According to r²SCAN, interstitial Mg in C (space group Fd-3m) (charge -2) has a minimum magnesium–carbon separation r$_{min}$ of 1.81 Å, a k$_{stretch}$(Mg–C) for the nearest C of 24.3 eV/Å², an interatomic distance r_Mg–C (2nd nearest C) of 1.83 Å, a bond-stretching force constant between magnesium and its 2nd closest carbon atom of 23.5 eV/Å², a 3rd shortest Mg–C interatomic distance of 1.86 Å and a spring constant for stretching between magnesium and the 3rd closest carbon atom of 20.8 eV/Å².